* Cd6S3Se2Te (space group P2/m, no. 10): DFT (PBEsol) heat of formation -0.43 eV/atom
* Mg2VO4 (space group Fd-3m), spins ferromagnetic: revPBE (remark: doubtful: it includes the strain energy of another functional's geometry) heat of formation -2.43 eV/atom